## GaB$_{4}$P$_{5}$ (R3m), neutral Ga interstitial, 40 atoms per supercell, pure elements as reference
SevenNet-0 (machine-learned potential) results
formation enthalpy: 2.09 eV

## Pd$_{5}$ScSb (P4/mmm), neutral Sc-on-Sb antisite defect, 28 atoms per supercell, pure elements as reference
r²SCAN results
formation enthalpy: -0.07 eV

## AlCuRh$_{2}$ (P4/mmm), neutral Cu-on-Rh antisite defect, 32 atoms per supercell, pure elements as reference
PET-OMAD-S (machine-learned potential) results
formation enthalpy: 0.30 eV

## In3PAs2 (P-3m1), neutral In vacancy (next to 6 As), 24-atom cell, from the pure elements
HSE results
remark: doubtful: it includes the strain energy of another functional's geometry
formation enthalpy: 2.24 eV

## Al$_{2}$Ga$_{4}$PAs$_{5}$ (Pm), neutral interstitial Cu atom, 24 atoms per supercell, pure elements as reference
PBEsol+D3(BJ) results
remark: doubtful: it includes the strain energy of another functional's geometry
formation enthalpy: 2.14 eV

## Pd$_{8}$Si$_{2}$P (P$\bar{1}$), neutral interstitial C atom, 33 atoms per supercell, pure elements as reference
PET-OMat-S (machine-learned potential) results
formation enthalpy: 2.53 eV

## Sc$_{4}$Sb$_{2}$PS (P2/m), neutral S-on-P antisite defect, 32 atoms per supercell, pure elements as reference
r²SCAN results
formation enthalpy: -0.70 eV

## WCl3Br (Immm), neutral Br interstitial, 30-atom cell, from the pure elements
rev-vdW-DF2 results
formation enthalpy: 1.00 eV

## ordered Hf$_{0.5}$Zr$_{0.5}$Ni$_{2}$ (F$\bar{4}$3m), neutral Ni-on-Zr antisite defect, 24 atoms per supercell, pure elements as reference
MS-B86bl results
remark: doubtful: it includes the strain energy of another functional's geometry
formation enthalpy: -0.15 eV

## CuCaO$_{2}$ (Cmcm), neutral Ca-site vacancy, 32 atoms per supercell, pure elements as reference
HSE results
remark: doubtful: it includes the strain energy of another functional's geometry
formation enthalpy: 5.86 eV

## ScTi2InC (P4/mmm), neutral In vacancy, 30-atom cell, from the pure elements
r²SCAN+SOC results
remark: doubtful: it includes the strain energy of another functional's geometry
formation enthalpy: 4.16 eV

## Ga$_{3}$V$_{5}$ (I$\bar{4}$m2), neutral vanadium-site vacancy (next to 6 Ga and 6 V), 32-atom cell, V-rich growth conditions
HSE results
remark: doubtful: it includes the strain energy of another functional's geometry
formation enthalpy: 2.07 eV